DFT results

compound  symmetry  system  method  remark  ²⁹Si principal hyperfine coupling constant (smallest in magnitude) [MHz]  intermediate-magnitude principal value of the ²⁹Si hyperfine tensor [MHz]  ²⁹Si principal hyperfine coupling constant of largest magnitude [MHz]
diamond cubic Si  Fd-3m  complex formed by Ga on a lattice site and Zn on a lattice site (GaSi–ZnSi), charge 0, spin 1/2, about Cs symmetry, nucleus: Si with 4 Si at 2.35 to 2.36 Å, 2.35 Å from the atom with the most spin, mean of 2 alike  DFT-HSE06  probably depends on the cell's size; the isotropic part lacks core polarization  2.81  3.54  -9.62